{"formula": "LaMgPdCu", "sg": "R3m", "xc": "r²SCAN", "bare plasma frequency ωpl [eV]": 4.60, "rms electron group velocity at EF [×10⁵ m/s]": 5.52, "product of resistivity and mean free path [×10⁻¹⁶ Ω m²]": 14.2, "minimum plasma frequency [eV]": 3.15, "largest intraband plasma frequency [eV]": 5.17, "ρ × λ (best axis) [×10⁻¹⁶ Ω m²]": 11.5}
{"formula": "Sc2Fe2B2C", "sg": "C2/m", "xc": "r²SCAN", "average volume per atom [Å³ per atom]": 11.4}
{"formula": "Ca3Ir2Si3", "sg": "No. 62", "xc": "r²SCAN", "formation energy from the elements [eV/atom]": -0.81}
{"formula": "MgMn3C", "sg": "No. 99", "xc": "r²SCAN", "number of 3d electrons per manganese atom in filled states": 5.6, "EF-referenced center of mass of the occupied Mn 3d partial DOS [eV]": -2.69, "number of 2p electrons per carbon atom in filled states": 3.7, "EF-referenced center of mass of the occupied C 2p partial DOS [eV]": -4.32}
{"formula": "Gd3Mg3Hg2Zn", "sg": "No. 189", "xc": "r²SCAN", "bare plasma frequency ωpl [eV]": 2.46, "rms electron group velocity at EF [×10⁵ m/s]": 3.17, "product of resistivity and mean free path [×10⁻¹⁶ Ω m²]": 30.8, "minimum plasma frequency [eV]": 1.84, "largest intraband plasma frequency [eV]": 3.38, "ρ × λ (best axis) [×10⁻¹⁶ Ω m²]": 18.5}
{"formula": "Pa2ClF8", "sg": "No. 12", "xc": "r²SCAN", "theoretical band-gap energy [eV]": 0.00}
{"formula": "Sc3RuIn3Sn2", "sg": "No. 189", "xc": "r²SCAN", "reflectivity at 450 nm [%]": 55, "reflectivity at 550 nm [%]": 52, "reflectivity at 633 nm [%]": 46, "reflectivity at 650 nm [%]": 45}
{"formula": "La2CoPd3As4", "sg": "No. 115", "xc": "r²SCAN", "magnitude of CQ(Co) [MHz]": 38.3, "highest ν_NQR(Co) [MHz]": 8.20}